Simulation summary

crystal; symmetry; system; functional; remark; result
beta-MoSi2; P6_222; -; HSE06; doubtful: two programs disagree under PBEsol; extinction coefficient k at 589 nm 1.263
GeCl2F2; Fdd2; -; TM; doubtful: it includes the strain energy of another functional's geometry; enthalpy of formation -1.69 eV/atom
CH7N7O4; Pc; -; LDA; -; computed energy gap 2.11 eV
C6H4S4; P2_1/c; pressurized to 4.5 GPa; r2SCAN+D3(BJ); -; computed Eg^dir 0.977 eV
Al5N3As2; C2; -; MACE-MPA-0+D3(BJ) (machine-learned potential); -; enthalpy of formation -0.88 eV/atom
LiZrPt2; P4/mmm; cell parameters taken from LiNbPt2; HSE06; -; electronic density of states near the Fermi level (within about 0.2 eV) 0.452 states/eV per atom
PtPd3Ni4; I4/mmm; -; PBEsol; without LO-TO splitting; highest optical phonon frequency at Γ 256 cm^-1
CrRh2Se4; C2/m; magnetic configuration: parallel; r2SCAN; -; net spin moment 0.54 μ_B/atom
Hf2O3; C2/m; -0.75% [010] uniaxial strain; PET-OMAD-S (machine-learned potential); -; "ΔE vs. the undeformed cell 0.523 meV/atom; uniaxial stress (tension positive) -1.740 GPa"
LaSn2BiO6; R-3; -; PBEsol; -; atomic volume 16.4 Å^3/atom
Mg2Au2Ga; P4/mbm; -; rev-vdW-DF2; doubtful: it includes the strain energy of another functional's geometry; energy per atom referenced to the Immm structure -15.80 meV/atom
PbSnMgSe3; P2_1/m; -; SevenNet-0 (machine-learned potential); -; enthalpy of formation -0.69 eV/atom
Hf2SnV2S10; P-3m1; on the lattice of Hf2SnV2Se10; r2SCAN+rVV10; -; "mean NN distance 2.518 Å; mean bond length between the S site and its 3 nearest neighbours 2.519 Å"
C2H6N10S2; P-1; at 4.5 GPa; r2SCAN+D3(BJ)-ATM; -; atomic volume 9.1 Å^3/atom
ordered Zn0.875Hg0.125Se0.875Te0.125; P3m1; -; r2SCAN; -; hole conductivity effective mass (directional harmonic mean) 0.330 m0
FeRh4AgGa2; P4/mmm; -; MGGAC; -; net spin moment 0.61 μ_B/atom